DFT results

Within DFT (PBEsol), Al-site Ge in MoSi2-type Au2Al (site fraction 1/16) is found to have a density of states within about 0.4 eV of the Fermi level of 0.248 states/eV per atom.
Hg-site Ag in EuHgSnS4 [#40] (site fraction 1/4) was studied in DFT (PBEsol), where its density of states within about 0.4 eV of the Fermi level equals 1.286 states/eV per atom, its spin polarisation near the Fermi level equals 99.65 %, its net spin moment of the cell equals 27 μB and its largest spin moment on one atom equals 6.673 μB.
Within DFT (PBEsol), a neutral Sc self-interstitial in Sc4Sn3 [#220] (simulation box of 28 atoms) is found to have a density of states within about 0.4 eV of the Fermi level of 0.767 states/eV per atom.
Within MGGAC, Si-site In in Sc3SiC [#221] (12.5% In-doped) is found to have a density of states within about 0.4 eV of the Fermi level of 0.392 states/eV per atom.
A neutral Ir vacancy in SrIr2B2 [#70] (simulation box of 30 atoms) was studied in DFT (PBEsol), where its density of states within about 0.4 eV of the Fermi level equals 0.248 states/eV per atom.
Pd3Se4 [#166] was studied in DFT (LDA), where its density of states within about 0.4 eV of the Fermi level equals 0.404 states/eV per atom.
A neutral Pd vacancy (site 4 of 4) in HfPd9Bi2 [P4/mmm] (24-atom cell) was studied in DFT (r2SCAN), where its density of states within about 0.4 eV of the Fermi level equals 0.477 states/eV per atom.
Within r²SCAN+D3(BJ), I substituting for S in HfTaSSe3 [P3m1] (1 in 4) (remark: doubtful: the average over energy may be far from the value at the Fermi level itself, and can even change the other way) is found to have a density of states within about 0.4 eV of the Fermi level of 0.287 states/eV per atom.